Computed values

| Formula | Space group | Case | Theory | Remark | Result |
|---|---|---|---|---|---|
| AlN | P63mc | ordered alloy with C on 1 of 8 N sites, wurtzite structure, neutral Al8N7C cell of symmetry Cm, in tension along [0001], other stresses relaxed | r2SCAN | the cell distorts with no load, and only one orientation of that was followed; past the peak, where the crystal may have given way | total magnetic moment of the 16-atom cell at a tensile strain of 3.4% 1 μB |
| Ni | Fm-3m | in shear on (110) along [1-10], other stresses relaxed | PBEsol | - | net magnetic moment of the 1-atom cell under a shear strain of 0% 0.62 μB; net magnetic moment of the 1-atom cell under a shear strain of 1.4% 0.62 μB; net magnetic moment of the 1-atom cell under a shear strain of 3.5% 0.62 μB; net magnetic moment of the 1-atom cell under a shear strain of 7% 0.62 μB; net magnetic moment of the 1-atom cell under a shear strain of 10.5% 0.62 μB; net magnetic moment of the 1-atom cell under a shear strain of 14% 0.62 μB |